Simulation summary

r²SCAN predicts that the (11-20) surface of Ba2PtCu (R3m) (6.7 Å film) has a surface energy σ of 0.55 J m⁻².
HSE06 predicts that YRh$_{2}$Sn (10$\bar{1}$0) (P6$_{3}$/mmc, no. 194) (7.7 Å film) (remark: doubtful: it includes the strain energy of another functional's geometry) has a surface energy σ of 1.70 J m⁻².
AM05 predicts that NiCu (001) (I4$_{1}$/amd, no. 141) (15.7 Å film) (remark: doubtful: it includes the strain energy of another functional's geometry) has a surface energy σ of 2.56 J m⁻².
GGA-PBEsol predicts that HfZrAg (100) (I4mm, no. 107) (6.4 Å film) has a surface energy σ of 1.92 J m⁻².